Calculated properties

[derived from G₀W₀@HSE06] trigonal Cs2H17 (space group P3, No. 143), start: HSE06: ΔEg (G₀W₀ − HSE06) = 2.07 eV
[derived from spin-polarised G₀W₀@HSE06] tetragonal vanadium antimonate (space group I4_1md, No. 109): ΔEg (G₀W₀ − HSE06) = 0.37 eV
[derived from G₀W₀@HSE06] tetragonal barium imide (space group I4mm, No. 107): ΔEg (G₀W₀ − HSE06) = 0.78 eV
[derived from G₀W₀@HSE06] half-Heusler AsCaLi, start: HSE06: ΔEg (G₀W₀ − HSE06) = 0.66 eV
[derived from G₀W₀@HSE06] cubic CsH3Sr (space group Pm-3m, No. 221), start: HSE06: ΔEg (G₀W₀ − HSE06) = 1.82 eV
[derived from G₀W₀@HSE06] triclinic AgAsRb2S4 (space group P-1, No. 2): ΔEg (G₀W₀ − HSE06) = 0.89 eV